First-principles data

tetragonal BiInO8V2 (space group I-4m2) by DFT-PBEsol (remark: doubtful: the cell and its end members may not have kept one structure) => energy of mixing from BiVO4 and InVO4 in the I41/amd structure 26.74 meV/atom